DFT results

[BEEF-vdW on rev-vdW-DF2 geometries] Cu(111) (clean surface), ordered monolayer of the thiol C7H8S (R-SH → RS* + ½ H2, R = benzyl), areal density 3.64 nm⁻², 1-molecule supercell (remark: not checked against measurements): work function of the unfunctionalized surface = 4.98 eV
[optB88-vdW on rev-vdW-DF2 geometries] Mo(110) (clean surface), ordered monolayer of the phosphonic acid C8H19O3P (R-PO(OH)2 → RPO3H* + ½ H2, R = octyl), areal density 4.77 nm⁻², 1-molecule supercell (remark: not checked against measurements; noisy by about 0.05 eV): work function of the unfunctionalized surface = 4.85 eV